crystal; space group; case; theory; result
PdTi3Si4; Pm; Bi-on-Si substitution (site 4 of 4), 25% Bi; DFT (r2SCAN); density of states within about 0.4 eV of the Fermi level 0.534 states/eV per atom
β-Sn; -; -; DFT-PBEsol; density of states within about 0.4 eV of the Fermi level 0.497 states/eV per atom
Ag2Mg; Immm; Li-on-Mg substitution, 1 in 9; DFT (LDA); density of states within about 0.4 eV of the Fermi level 0.266 states/eV per atom
AlInSbBi; Pmm2; -; PBE+D3(BJ); density of states within about 0.4 eV of the Fermi level 0.273 states/eV per atom
Al2W3Ti3C4; P-3m1; Hf-on-W substitution (3-fold site), 11.1% Hf; DFT (LDA); density of states within about 0.4 eV of the Fermi level 0.385 states/eV per atom
HgLiNa; P-6m2; Cu-on-Li substitution, 1 in 12; DFT-PBEsol; density of states within about 0.4 eV of the Fermi level 0.464 states/eV per atom
SnSi2Ge3; P3m1; neutral Sn on the Si site (site 2 of 2), 24-atom cell; DFT-PBEsol; density of states within about 0.4 eV of the Fermi level 0.091 states/eV per atom
Hf3CN2; P-3m1; -; BLYP; density of states within about 0.4 eV of the Fermi level 0.273 states/eV per atom
NbTaN2; P-6m2; -; DFT-PBEsol; density of states within about 0.4 eV of the Fermi level 0.192 states/eV per atom
VNbTa2Ti2Si12; C2; -; RPBE; density of states within about 0.4 eV of the Fermi level 0.296 states/eV per atom
3R-AgNiO2; R-3m; neutral Ag-on-Ni antisite, 28-atom cell; DFT-PBE; "density of states within about 0.4 eV of the Fermi level 0.498 states/eV per atom; spin polarisation near the Fermi level 52.33 %; net spin moment of the cell 3.913 μB; largest spin moment on one atom 0.620 μB"
Ga4N2PAs; P3m1; -; DFT-PBE; density of states within about 0.4 eV of the Fermi level 0.077 states/eV per atom